DFT results

* GaScAl2N4 (Cm): rVV10 (remark: doubtful: it includes the strain energy of another functional's geometry) excess enthalpy over a mechanical mixture of C2/m GaAl3N4 and C2/m GaSc3N4 45.68 meV per atom